With r2SCAN, we obtain for a (101) slab of LaCr2P2 (I4/mmm) (film thickness 7.1 Å) a D(E) averaged from about 0.2 eV below to about 0.2 eV above E_F of 0.568 states/eV per atom, a spin polarization near the Fermi level of -21.22 % and a max. atomic spin moment m_s of 3.448 Bohr magnetons.
Calculations on a (110) slab of CoNi5Cu4 (P4/mmm) (film thickness 3.5 Å) with HSE06 (remark: doubtful: the cells may be in different spin or electronic states, so their differences needn't come from the stated change) yield a D(E) averaged from about 0.2 eV below to about 0.2 eV above E_F of 0.138 states/eV per atom, a spin polarization near the Fermi level of 26.21 % and a max. atomic spin moment m_s of 2.219 Bohr magnetons.
With PBEsol, we obtain for a (110) slab of rutile-type ruthenium oxide (film thickness 6.3 Å) a D(E) averaged from about 0.2 eV below to about 0.2 eV above E_F of 0.770 states/eV per atom.
With HSE06, we obtain for a (110) slab of Ca2AuGa (P4/mmm) (film thickness 10.1 Å) a D(E) averaged from about 0.2 eV below to about 0.2 eV above E_F of 0.461 states/eV per atom.
Calculations on the (100) surface of Hf4TaN4 (I4/m) (14.0 Å film) with HSE06 yield a D(E) averaged from about 0.2 eV below to about 0.2 eV above E_F of 0.263 states/eV per atom.
Calculations on a (11-20) slab of Ag2Cu5 (R-3m) (film thickness 4.0 Å) with r2SCAN+D3(BJ)-ATM (remark: doubtful) yield a D(E) averaged from about 0.2 eV below to about 0.2 eV above E_F of 0.253 states/eV per atom.
With PBEsol, we obtain for a (110) slab of AuAgIn (I4mm) (film thickness 6.7 Å) (remark: doubtful) a D(E) averaged from about 0.2 eV below to about 0.2 eV above E_F of 0.372 states/eV per atom.
With HSE06, we obtain for a (001) slab of Ag7Al3 (P-1) (film thickness 14.0 Å) a D(E) averaged from about 0.2 eV below to about 0.2 eV above E_F of 0.287 states/eV per atom.
With HISS, we obtain for Co3NiCu2 (P-6m2) (remark: doubtful: the cells may be in different spin or electronic states, so their differences needn't come from the stated change) a D(E) averaged from about 0.2 eV below to about 0.2 eV above E_F of 0.349 states/eV per atom and a spin polarization near the Fermi level of -42.93 %.
Calculations on a (0001) slab of D024 ZrPd3 (film thickness 20.7 Å) with vdW-DF3-opt1 yield a D(E) averaged from about 0.2 eV below to about 0.2 eV above E_F of 0.211 states/eV per atom.
Calculations on a (100) slab of AgAl (P4/mmm) (film thickness 7.1 Å) with PBEsol (remark: doubtful) yield a D(E) averaged from about 0.2 eV below to about 0.2 eV above E_F of 0.399 states/eV per atom.
With PBEsol, we obtain for a (10-10) slab of Y3NiIn2Ga3 (P-62m) (film thickness 6.1 Å) a D(E) averaged from about 0.2 eV below to about 0.2 eV above E_F of 0.860 states/eV per atom.
With r2SCAN, we obtain for the (100) surface of MgInAl (P4/nmm) (7.7 Å film) (remark: doubtful) a D(E) averaged from about 0.2 eV below to about 0.2 eV above E_F of 0.488 states/eV per atom.
Calculations on a (0001) film of Cr3N2 (about 7 Å thick, with C for the outermost N) with r2SCAN yield a D(E) averaged from about 0.2 eV below to about 0.2 eV above E_F of 0.912 states/eV per atom.
Calculations on a (110) slab of MgScCu2 (Fm-3m) (film thickness 4.5 Å) with r2SCAN+D3(BJ) yield a D(E) averaged from about 0.2 eV below to about 0.2 eV above E_F of 1.014 states/eV per atom.
Calculations on a (110) slab of Sc4FeAl3 (P4/mmm) (film thickness 6.8 Å) with r2SCAN yield a D(E) averaged from about 0.2 eV below to about 0.2 eV above E_F of 0.904 states/eV per atom.
With BEEF-vdW, we obtain for a (001) slab of Ti2Fe3Pt4 (C2/m) (film thickness 23.0 Å) (remark: doubtful) a D(E) averaged from about 0.2 eV below to about 0.2 eV above E_F of 0.840 states/eV per atom, a spin polarization near the Fermi level of -25.62 % and a max. atomic spin moment m_s of 2.948 Bohr magnetons.
Calculations on a (10-10) slab of Sc6Zr2Ag (P-62m) (film thickness 21.8 Å) with HSE06 yield a D(E) averaged from about 0.2 eV below to about 0.2 eV above E_F of 1.047 states/eV per atom.
Calculations on ScHfCu (I4mm) with PBEsol yield a D(E) averaged from about 0.2 eV below to about 0.2 eV above E_F of 1.339 states/eV per atom, an average Fermi velocity of 2.200 10⁵ m/s, a G_Hill of 42.52 GPa, a Young's modulus E in the Hill approximation of 111.2 GPa, an elastic constant C11 of 149.8 GPa and an elastic constant C12 of 56.12 GPa.
With WC, we obtain for a free-standing 2D crystal of TiBi (P4/nmm) (2-layer-thick film) a D(E) averaged from about 0.2 eV below to about 0.2 eV above E_F of 0.800 states/eV per atom.
With PBEsol, we obtain for Nb4AlC2P (P-6m2) a D(E) averaged from about 0.2 eV below to about 0.2 eV above E_F of 0.372 states/eV per atom, a G_Hill of 130.7 GPa, a Young's modulus E in the Hill approximation of 323.0 GPa, an elastic constant C11 of 354.1 GPa, an elastic constant C12 of 100.2 GPa and an elastic constant C13 of 152.0 GPa.
Calculations on Sc3Rh2Pt (P4/mmm) with HSE06 (remark: doubtful) yield a D(E) averaged from about 0.2 eV below to about 0.2 eV above E_F of 0.408 states/eV per atom.
Calculations on a (100) slab of CoCu3Al5 (I-4m2) (film thickness 8.0 Å) with PBEsol yield a D(E) averaged from about 0.2 eV below to about 0.2 eV above E_F of 0.400 states/eV per atom and a max. atomic spin moment m_s of 0.000 Bohr magnetons.
With BEEF-vdW, we obtain for a (100) slab of Mg2In5Bi (Pbam) (film thickness 16.9 Å) a D(E) averaged from about 0.2 eV below to about 0.2 eV above E_F of 0.429 states/eV per atom.